Computed values

At the r2SCAN on HSE06 geometries level, Ag_Hf in m-hafnium oxide (charge -2, spin 1/2, about C1 symmetry, nucleus: Hf with 7 O at 1.97 to 2.25 Å, 3.82 Å from the atom with the most spin) (remark: hardly checked against measurements for such a metal; the isotropic part lacks core polarization) shows an isotropic component of the ¹⁷⁷Hf hyperfine tensor of 5.69 MHz and a ¹⁷⁷Hf anisotropic hyperfine parameter b (A∥ = a + 2b) of 0.96 MHz.